r2SCAN + Boltzmann transport with a constant mean free path gives Y3InC (Pm-3m) (r2SCAN structure) (remark: this method missed its lab check; its Fermi surface is small, so slight doping could change this greatly) an apparent Hall density at T = 295 K based on the magnitude of the average RH of 0.0322 ×10²² cm⁻³ and a μH/λ at 295 K (mean free path λ in nm) of 7.18 cm²/Vs.